Simulation summary

| compound | symmetry | system | functional | remark | result |
|---|---|---|---|---|---|
| orthorhombic GaInO3 | Pcca | - | DFT-PBEsol | - | lowest zone-center optical phonon frequency (negative if imaginary) 48.72 1/cm |
| monoclinic Br3H3Hf3S2Te | Cm | - | HSE06+D3 | - | computed band gap 2.69 eV |
| triclinic CdSc2SeTe3 | P1 | - | PET-OMat-S (machine-learned potential) | without LO-TO splitting | highest optical phonon frequency at Γ 262 1/cm |
| rhombohedral AsBi3Te6 | R3m | - | GW (G0W0@HSE06) | - | computed band gap 0.60 eV |
| rhombohedral TaW4 | R-3m | +1% isotropic strain within the (11-20) plane | DFT (LDA) | - | computed band gap 0.00 eV |
| monoclinic GaNaSSe2 | Cm | - | SG4 | - | lowest zone-center optical phonon frequency (negative if imaginary) -163.6 1/cm |
| MgAl2Te4 | R-3m | - | PET-MAD-S 1.6+D3(BJ) (machine-learned potential) | - | bulk elastic modulus 30 GPa |
| orthorhombic FeNi5 | Cmmm | - | DFT-PBEsol | - | bulk elastic modulus 227 GPa |
| tetragonal Bi2CaMgRb2 | P-4m2 | - | SOGGA | - | computed minimum vertical band gap 0.627 eV |
| tetragonal AlCuIr2 | P4/mmm | - | PET-OMAD-S (machine-learned potential) | - | bulk elastic modulus 232 GPa |
| rhombohedral Pb4S3Se2Zn | R3m | - | DFT-r2SCAN | - | effective mass of electrons 0.28 m_e |
| cubic AuWZr2 | Fm-3m | - | HSE12s | without LO-TO splitting | highest optical phonon frequency at Γ 203 1/cm |